Computed values

Compound & Method & Remark & Result \\
\hline
3R-zirconium dichloride & rev-vdW-DF2 & not checked against measurements & Gibbs free energy of formation at 200 °C from solid Zr and Cl2 gas at 1 bar (harmonic approximation) -1.566 eV per atom; Gibbs free energy of formation at 300 °C from solid Zr and Cl2 gas at 1 bar (harmonic approximation) -1.506 eV per atom; Gibbs free energy of formation at 400 °C from solid Zr and Cl2 gas at 1 bar (harmonic approximation) -1.446 eV per atom \\
α-boron suboxide & RPBE//rev-vdW-DF2 & not checked against measurements & harmonic Gibbs free energy of formation at 200 °C from α-boron and O2 gas at 1 bar -0.572 eV per atom; harmonic Gibbs free energy of formation at 300 °C from α-boron and O2 gas at 1 bar -0.557 eV per atom; harmonic Gibbs free energy of formation at 400 °C from α-boron and O2 gas at 1 bar -0.542 eV per atom \\